Formula	Space group	System	Method	Remark	Result
Mg3IrCu2	P-3m1	neutral Mg vacancy (next to 7 Cu, 1 Ir and 6 Mg), 48-atom cell	r2SCAN+rVV10+SOC	-	density of states within about 0.4 eV of the Fermi level 0.313 states/eV per atom
ZrTi3Ge2	No. 42	-	r2SCAN	-	density of states within about 0.4 eV of the Fermi level 0.616 states/eV per atom; energy of mixing from Zr2Ge and Ti2Ge in the I4/mcm structure 33.13 meV/atom
Ni2CuAl5	No. 3	-	r2SCAN	-	density of states within about 0.4 eV of the Fermi level 0.284 states/eV per atom
FePtNi2	No. 123	neutral platinum vacancy, simulation box of 32 atoms	r2SCAN	-	density of states within about 0.4 eV of the Fermi level 0.583 states/eV per atom; spin polarisation near the Fermi level -53.76 %; net spin moment of the cell 41.57 μB; largest spin moment on one atom 3.379 μB
Ag5In	No. 160	tin on the indium site, 1/4 substitution	PBEsol	doubtful	density of states within about 0.4 eV of the Fermi level 0.252 states/eV per atom
Ti4Cu2O	No. 227	nickel on the copper site, 1/8 substitution	r2SCAN	-	density of states within about 0.4 eV of the Fermi level 0.603 states/eV per atom; spin polarisation near the Fermi level -17.07 %; net spin moment of the cell 9.599 μB; largest spin moment on one atom 0.452 μB
YRu4P2	No. 136	iron on the ruthenium site, 1/16 substitution	HSE06	-	density of states within about 0.4 eV of the Fermi level 0.442 states/eV per atom; spin polarisation near the Fermi level -6.14 %; net spin moment of the cell 5.937 μB; largest spin moment on one atom 3.392 μB
La2Rh4NiAs3	No. 21	-	AM05	-	density of states within about 0.4 eV of the Fermi level 0.830 states/eV per atom; spin polarisation near the Fermi level -7.48 %; largest spin moment on one atom 0.325 μB